formula	symmetry	system	theory	remark	result
monoclinic hafnium(IV) oxide	-	vacancy–W complex (Va_{Hf}–W_{Hf}), charge -1, spin 1/2, about C1 symmetry	DD-PBE0 on HSE06 geometries	this charge is never the stable one	sum of Hf atomic spin populations -0.02 electrons; sum of O atomic spin populations 1.02 electrons; sum of W atomic spin populations 0.00 electrons
HfSiO4	I41/amd	P on Si's site next to a vacancy of Hf, charge 0, spin 1/2, about C1 symmetry	DFT-HSE06	this charge is never the stable one	sum of Hf atomic spin populations -0.01 electrons; sum of O atomic spin populations 1.01 electrons; sum of P atomic spin populations 0.00 electrons; sum of Si atomic spin populations -0.01 electrons
ordered Hf0.5Zr0.5O2	Pc, #7	W–N complex (W_{Hf}–N_{O}), polar orthorhombic phase, Hf and Zr in alternate (001) planes, charge 0, spin 1/2, on the O site with 2 Hf and 1 Zr at a mean 2.11 Å, about C1 symmetry	PBEsol on HSE06 geometries	-	sum of Hf atomic spin populations 0.03 electrons; sum of N atomic spin populations -0.03 electrons; sum of O atomic spin populations 0.23 electrons; sum of W atomic spin populations 0.70 electrons; sum of Zr atomic spin populations 0.07 electrons